DFT results

compound & space group & system & functional & remark & result \\
\hline
NiSi₂ & Fm-3m, #225 & vacancy-mediated migration of Rh, substitutional on the Ni site, paired with V_Ni & RPBE on r²SCAN geometries & not checked against measurements; an upper bound; activation energies built on it missed their lab check & 3D migration barrier 3.59 eV; peak energy of the highest impurity–vacancy exchange step, measured from the most strongly bound impurity–vacancy pair 3.14 eV \\
dissociation of adsorbed H₂O into OH* and H* on Ru(10-15) bearing 2.2 trimethylenemethane per nm² & - & 1.35 nm² cell, tmm: trimethylenemethane & rev-vdW-DF2 & the layer has a lower arrangement that the search missed; counts from the reactant's rearranged layer; the search may have missed a lower arrangement of the layer & O-H bond length in the transition state (breaking bond) 1.44 Å; transition-state imaginary-mode wavenumber with immobile slab atoms, sign dropped 1174 cm-1; net atomic Bader charges summed over the adsorbate in the transition state -0.38 e; ZPE correction to E_a,fwd -0.22 eV \\
Ag(111) slab, initially bare, with H surface coverage of 13.9 atoms per square nanometre & - & reaction 1/2 H2(g) → H(surface), in-plane supercell area: 0.86 nm2 & RPBE//r²SCAN+rVV10 & r2SCAN+rVV10 missed its lab check & average reaction energy from zero to this coverage 0.43 eV; mean reaction energy between 10.4 nm⁻² and this coverage 0.70 eV \\
reaction Ni(tmeda)Cl₂* + AlH₃* → Ni(tmeda)Cl* + AlH₃Cl* on Al-terminated Ni₂Al₃(10-11) & - & tmeda: tetramethylethylenediamine & harmonic transition-state theory on rev-vdW-DF2 & this method missed its lab check on barriers; an earlier saddle may be higher & log10 of the forward rate constant in s⁻¹ at 200 °C, per site at unit coverages 6.3; log10 of the forward rate constant in s⁻¹ at 300 °C, per site at unit coverages 7.5; log10 of the forward rate constant in s⁻¹ at 400 °C, per site at unit coverages 8.3; log10 of the backward rate constant in site⁻¹ s⁻¹ at 300 °C and unit coverages 4.2 \\
α-quartz SiO₂ & - & pair made of an Al dopant on a Si site and a N dopant on an O site (AlSi–NO), lowest-energy configuration for each charge state & r2SCAN & the pair may not be bound; not checked against measurements & relaxation volume at charge -1, Fermi level at the top of the valence band 12.1 Å^3; ΔV_rel (q = -1, E_F = E_C) -2.9 Å^3 \\
H_i near the SiO₂/Al₀.₂₅Ga₀.₇₅N interface, both polar faces of Al₀.₂₅Ga₀.₇₅N & - & amorphous SiO₂ on Al₀.₂₅Ga₀.₇₅N(0001) (metal polarity), interface 1, 1.0 Å into the SiO₂, with 1 O bond(s) at charge +1 and 1 Ga bond(s) at charge -1 & TASK & one site in one model; a metastable level in HSE06; the H stays a proton, with its electrons on the stack's own atoms; the same calculation in HSE06 missed its lab check & energy of the +1/0 transition level relative to the valence-band edge of Al₀.₂₅Ga₀.₇₅N 3.19 eV; energy of the 0/-1 transition level relative to the valence-band edge of Al₀.₂₅Ga₀.₇₅N 1.19 eV \\
hydrogen-passivated Si(110) surface with one H per outermost Si atom & - & O atom (in HO4Ru; bonded to Ru, and to Si of the surface; O-Ru 2.05 Å, O-surface Si 1.61 Å; one of 2 alike) of reacted RuO4 (split into HO3Ru (with H from the slab, on Si) and O (on Si)), surface concentration Γ = 0.80 nm⁻² & PBEsol ΔSCF on r²SCAN+rVV10 geometries & not checked against measurements; other products may be lower & ΔBE(O 1s) vs. O bonded to Ru in RuO₄(g) -5.23 eV \\
monoclinic ZrO₂ & - & Tc dopant on a Zr site (TcZr), net spin moment: 2 μB for charge -3, 1 μB for charge -4, metastable defect configuration for charge -4 & r2SCAN & one charge is never the lowest (negative U); the spin is unsure; one charge would lose its carrier to a band; such barriers missed their lab check, and real ones can be far lower & classical activation energy for electron capture at charge -3, from the CC diagram 0.49 eV \\
InGaZnO₄ & P2/m, #10 & pair made of antisite Zn on the Ga sublattice and a vacancy on the Ga sublattice (ZnGa–VGa), no cation disorder, net spin moment 0 μB in charge state -2 and 1 μB in charge state -3, charge state -2 being a metastable configuration & HISS & one charge is never the lowest (negative U); may be a broken-symmetry spin state; a lower electronic state was found; the pair isn't bound at some charges; the carrier's state changes on the way, so the curve is extrapolated; the carrier changes its orbital on the way; from an extrapolated curve; such barriers missed their lab check, and real ones can be far lower & classical activation energy for electron capture at charge -2, from the CC diagram 0.05 eV \\
clean monoclinic HfO₂(001) slab & - & surface Hf atom (bonded to 6 O; 0.9 Å below the adsorbate-free surface's top heavy atom) beside reacted SiF4 (split into F3Si (on Hf and O) and F (on Hf)), surface concentration Γ = 0.95 nm⁻² & PBEsol ΔSCF on r²SCAN+rVV10 geometries & its lab check passed, but had no case like this; the surface is metastable, as it has a lower form; other products may be lower; less sure for a transition metal in a compound & ΔBE(Hf 4f7/2) vs. the substrate peak 0.03 eV \\
CH₃CNC(CH)CH₂ on Al/Cu-terminated θ-CuAl₂(101) & - & - & RPBE//rev-vdW-DF2 & the same calculation in rev-vdW-DF2 missed its lab check & ΔE_f (vs. CH₄(g), NH₃(g), H₂(g)) 8.09 eV \\
Al₀.₂₅Ga₀.₇₅N(0001) with an overlayer of Al₂O₃ & - & N atom (bonded to 2 Al at 1.90 to 1.91 Å and 2 Ga at 1.95 to 1.97 Å; 3.2 Å from the defect's centre; 4.1 Å into the Al0.25Ga0.75N from the interface at the Ga face (0001) of Al0.25Ga0.75N) at an N vacancy (charge +1; 4.0 Å into the Al0.25Ga0.75N from the interface at the Ga face (0001) of Al0.25Ga0.75N) in a stack & HSE06 ΔSCF & atoms' shifts narrowly missed their lab check; one small model of the interface; the glass has partly ordered & E_B(N 1s, with defect) − E_B(N 1s, same atom without defect) 0.35 eV \\
layered hexagonal (held flat) AlN with Mg on 18.8% of the cation sites and compensating vacancies on 6.25% of the N sites & - & stress-free, one quasi-random Al39Mg9N45 cell & r2SCAN & not checked against measurements & total energy relative to the wurtzite structure 89.8 meV per formula unit \\
GaN(10-10) terminated with one F per top Ga and one H per top N, after adsorption of 2.0 HF per nm² & - & removal of one surface atom as NH3(g), in-plane supercell area: 0.99 nm2 & r²SCAN+rVV10 & not checked against measurements; an upper bound & removal energy of the most easily removed site found, with surface species providing any ligands 2.73 eV \\
MgO & Fm-3m, #225 & pair made of a N dopant on an O site and a Ti dopant on a Mg site (NO–TiMg), charge +2, spin 1/2, about C2v symmetry, nucleus: Ti with 5 O at 1.98 to 2.01 Å and 1 N at 2.00 Å, part of the defect, 2.0 Å from the atom with the most spin & PBEsol on HSE06 geometries & transition-metal guests' couplings missed their lab check & ⁴⁷Ti isotropic hyperfine coupling constant 3.53 MHz; ⁴⁷Ti anisotropic hyperfine coupling b (A∥ = a + 2b) -0.21 MHz \\
Al & Fm-3m, #225 & diffusion of interstitial I, host Al pushed off its site and replaced by I in the relaxed initial state & r²SCAN + harmonic transition-state theory & not checked against measurements; the small cell strains the interstitial, raising its energy; the small cell strains the saddle, raising its energy; one saddle of the network is mostly a move of host atoms, with an assumed prefactor; a lower path may have been missed; most of the impurity would be trapped at vacancies, so a measured diffusivity would be lower; reaching this path from the most stable site may cost more & log₁₀[D(100 °C)/(m² s⁻¹)] -20.5; log₁₀[D(400 °C)/(m² s⁻¹)] -14.9; log₁₀[D(800 °C)/(m² s⁻¹)] -12.4; activation energy for diffusion from the Arrhenius slope at 400 °C 0.92 eV; log10 of the diffusion pre-exponential factor D_0 (m²/s) at 400 °C -8.1 \\